| formula | system | theory | remark | result |
|---|---|---|---|---|
| amorphous mixed oxide of indium, gallium and zinc in the atomic proportions 3:1:1 | O atom (neighbours Ga at 1.95 Å (which has 5 O), In at 2.12 Å (6 O), In at 2.18 Å (6 O), In at 2.18 Å (6 O)), defect-free, melt-quenched sample 3 | r2SCAN | not checked against measurements; a learned potential made the glass | initial-state O 1s binding-energy shift (relative to its element's mean in the defect-free film) -0.15 eV |
| fcc Cu(111) / 7 atomic planes of Ta-terminated WC-type TaN(0001) / fcc Cu(111) junction | written from the bottom layer up, lattice-matched with 4:3:4 surface cells, strains up to 0.4%, close-packed rows misoriented by 30° at the lower interface and 30° at the upper, upper lead a twin of the lower | PBEsol + Landauer transport | the same calculation in r2SCAN missed its lab check on sharp joins of pure metals; an idealized interface; tunneling, so only an order of magnitude | specific resistance 101 fΩ m²; mean electron reflection probability 99.1 %; Landauer conductance per area 0.009823 ×10¹⁵ S/m² |
| α-cristobalite SiO₂(101) with 4.9 Q³ silanols/nm² | O atom (in C3H9O3Si; bonded to H and O; accepting an H bond from O, donating an H bond to O) of the adsorbed product of the step O-SiMe3* + O3 → O-SiMe2(CH2-OOOH)* (earlier: SiMe3(NMe2) binds at O-H and loses NMe2 as HNMe2), 0.61 nm⁻² coverage | r2SCAN ΔSCF on r2SCAN+rVV10 geometries | its lab check passed, but had no case like this; the product may have lower forms; less sure, as electrons probably drifted into a level that the hole pulls down | core-level O 1s binding energy (from the vacuum level of the adsorbate-free surface, calibrated to one measured line) 539.75 eV; core-level O 1s binding-energy shift (relative to the substrate's own line) 1.78 eV; final-state (screening) part of the O 1s shift (relative to the substrate's own line) -0.15 eV |
| anatase TiO₂(001) with a terminal hydroxyl coverage of 4.7 OH/nm² | reaction (O)2TiCl2* + H2O → (O)2TiCl(OH)* + HCl (co-reactant's ligand exchange; following O-H* + TiCl4 → O-TiCl3* + HCl and then O-H* + O-TiCl3* → (O)2TiCl2* + HCl; the grafted Ti is bonded to two O of the surface), A = 1.28 nm² per surface cell | rev-vdW-DF2//r2SCAN+rVV10 | not checked against measurements | adsorption energy before reaction (negative if bound) -0.65 eV; reaction energy (from the separated reactants to the separated products) 0.19 eV; reaction energy (from the separated reactants to the adsorbed products, before desorption) -0.20 eV; desorption energy of the gaseous product 0.39 eV |
| single gas-phase pair of neutral Pt and Bi atoms | positive sign corresponds to δ+ on Bi, lowest electronic state obtained | scalar-relativistic r2SCAN | - | dipole moment (1.6 Å apart) 0.51 D; dipole moment (1.8 Å apart) 0.50 D; dipole moment (2 Å apart) 0.73 D; dipole moment (2.2 Å apart) 1.09 D; dipole moment (2.4 Å apart) 1.45 D |
| 4H-SiC | Be incorporated on the C sublattice, lattice site of multiplicity 2 and Wyckoff letter a, bonded to 4 Si, bond lengths averaging 1.89 Å | DD-RSH-CAM | - | distance from the Be atom to its nearest neighbour, C (charge +4) 1.82 Å; displacement of the Be atom from the lattice site (charge +4) 1.88 Å; distance from the Be atom to its nearest neighbour, C (charge +3) 1.82 Å; displacement of the Be atom from the lattice site (charge +3) 1.92 Å; distance from the Be atom to its nearest neighbour, C (charge +2) 1.83 Å; displacement of the Be atom from the lattice site (charge +2) 1.88 Å |
| glassy InGaZnO₄ | O atom (bonded to 1 In, 2 Ga and 1 Zn at 1.90 to 2.32 Å), defect-free, melt-quenched sample 4 | LAK on r2SCAN geometries | such values missed their lab check; a learned potential made the glass | quadrupole coupling C_Q of ¹⁷O 2.89 MHz |
| bare Ru(0001) | reaction HfCp(OMe)3 → C8H13HfO3* + H* (by C-H scission; HfCp(OMe)3 = (cyclopentadienyl)trimethoxohafnium) at a full inhibitor layer of acetylacetone (enol) (bound by Hacac → C5H7O2* + ½ H2; 2.5 per nm²), less one molecule per cell,, 1.57 nm² cell | r2SCAN+rVV10 | not checked against measurements; an unconfirmed saddle; other bonds change too | transition-state energy (relative to the separated reactants) -0.70 eV; activation barrier (from the adsorbed state) 0.51 eV; shift of the transition-state energy by the inhibitor (inhibited less uninhibited surface, each at its best site) 1.78 eV |
| amorphous In-Zn oxide (In:Zn = 1:1) | O atom (bonded to 1 In and 3 Zn; 3.25 Å from the defect) at an O vacancy holding one H (charge +1; as H on metal; the missing O was bonded to 1 In and 3 Zn; nearest metals Zn at 1.9 Å, Zn at 2.0 Å, Zn at 2.2 Å, In at 2.4 Å and Zn at 3.0 Å) | r2SCAN | not checked against measurements; a learned potential made the glass; without the cell's charged background, about 0.2 eV higher per unit of positive charge; with the core hole its sign may differ | initial-state O 1s binding-energy shift (relative to its element's mean in the defect-free film) -0.02 eV; initial-state O 1s binding-energy shift (relative to the same atom without the defect) 0.13 eV |
| surface reaction CHCCHCHC_ads → CHCCH_ads + CHC_ads over Cu(111) | - | r2SCAN+rVV10//rev-vdW-DF2 | the same calculation in rev-vdW-DF2 missed its lab check | activation barrier from the adsorbed reactant 1.64 eV |
| GaN in the flat-layer P6_3/mmc-type hexagonal structure (planarity imposed), 16.7% of cation sites occupied by Lu | +3% biaxial strain relative to the wurtzite phase's (0001) plane, one Ga₄₀Lu₈N₄₈ SQS cell | r2SCAN | not checked against measurements | energy relative to the wurtzite film 321.5 meV per formula unit |
| SiH₃CH₂CHCH₂ adsorbed on δ-Ni₂Si(100) (b < a < c setting) with Ni termination | - | rev-vdW-DF2 | this method missed its lab check | adsorption energy (negative if bound) -2.78 eV; formation energy (against CH4(g), SiH4(g) and H2(g)) 0.26 eV |
| peroxide O-O dimer (self-trapped holes, defect charge +2) in amorphous In-Ga-O (3:1 In:Ga) | in the few-Å vicinity of a VBM O atom, initially threefold coordinated by In (2.03, 2.05, 2.21 Å) | r2SCAN | a learned potential made the glass; not checked against measurements, and a related check on crystals missed; one site in one model | transition level below conduction band (+2/0) 1.06 eV; transition level above valence band (+2/0) 0.22 eV |
| an adlayer of SiH on Sc/Si-terminated ScSi(010) (axes c < a < b) | 1.16 nm² cell | r2SCAN+rVV10//rev-vdW-DF2 | not checked against measurements; lies above a mixture of thinner and denser layers in rev-vdW-DF2 | mean formation energy per adsorbate (5.2 per nm², against SiH4(g) and H2(g)) -0.39 eV |
| amorphous In-Ga-Zn oxide (In:Ga:Zn = 1:1:2) | In atom (bonded to 6 O; 3.34 Å from the defect) at an O vacancy holding one H (charge +1; as H on metal; the missing O was bonded to 1 In, 1 Ga and 2 Zn; nearest metals Zn at 1.9 Å, Ga at 1.9 Å, In at 2.2 Å, Zn at 2.4 Å and In at 3.4 Å) | LAK on r2SCAN geometries | such values missed their lab check, which had only other elements; a learned potential made the glass; the sign means little, as η is near 1 | quadrupole coupling C_Q of ¹¹⁵In 351 MHz |
| Al(CH₃)₃* on Al-terminated θ-CuAl₂(001) with 8.2 Cl* per nm² already present | in-plane cell area 1.46 nm² | RPBE//rev-vdW-DF2 | the same calculation in rev-vdW-DF2 missed its lab check on clean surfaces; the surface itself rearranges | adsorption energy (negative if bound) 0.53 eV |